Calculated properties

[LDA on r2SCAN+rVV10 geometries] unsupported (001) nanosheet comprising 6 cationic layers of orthorhombic Pca21-ZrO2, P along c, 1×2 supercell, 2 × (OH⁻ on the P+ face, H⁺ on the P− face), 1 Y_Zr and 1 H_i per 53 Å² cell, dopants in the surface cation layer of the P+ face (remark: not checked against measurements; includes a lasting rearrangement of the host): solution energy (taking up bixbyite Y2O3 and H2O and giving off monoclinic ZrO2) = -1.274 eV per Y